Simulation summary

| Formula | System | Theory | Remark | Passivation reaction energy (negative if exothermic) exchanging atoms with Si and α-Ga (Fermi level at mid-gap of GaN) [eV] |
|---|---|---|---|---|
| a Ga dangling bond (backed by three N) with Si in place of the Ga near the interface of Al2SiO5 on GaN(0001) | 0.8 Å into the GaN from interface 1, the Ga face, (0001), of GaN against Al2SiO5 | hybrid DFT (HSE06) | one site in one model; a hybrid's energy for a metal is a doubtful reference; not checked against measurements | -0.14 |